Simulation summary

NaBa2O6At (space group Fm-3m), -2.4% uniaxial strain along [001]
functional: HSE06
average volume per atom: 15.1 A^3/atom

Ta3Nb2Rh (space group P4/mmm), +1.5% biaxial strain in the (001) plane
functional: PBEsol
average volume per atom: 17.1 A^3/atom